First-principles data

a-InGaZnO₄ model prepared by cooling at 270 K/ps, In atom (bonded to 5 O; 3.54 Å from the defect) at an O vacancy (charge +2; the missing O was bonded to 3 In and 1 Ga; nearest metals In at 2.0 Å, In at 2.2 Å, Ga at 2.8 Å, In at 2.8 Å and In at 3.5 Å) | r2SCAN (remark: such values missed their lab check, which had only other elements; a learned potential made the glass; the structure isn't a minimum in HSE06; includes a lasting rearrangement of the glass) | quadrupole coupling C_Q of ¹¹⁵In 147 MHz | field-gradient asymmetry η 0.86